RPBE//rev-vdW-DF2 run on BH3* + F* → BH2* + HF* on Mo(110) predosed to 7.1 F per nm², slab cell with a surface area of 1.12 nm² (remark: not checked against measurements; the layer rearranges into a higher form than its reference, and a lower one may exist; an adsorbed state may be short-lived) finished: ΔE_rxn (species adsorbed separately) = 1.01 eV
optB88-vdW//rev-vdW-DF2 run on the reaction RuO(cymene)* → Ru(cymene)* + O* on Ru(0001), cymene: p-cymene (remark: this method puts whole depositions too far uphill) finished: ΔE_rxn (species adsorbed separately) = -0.56 eV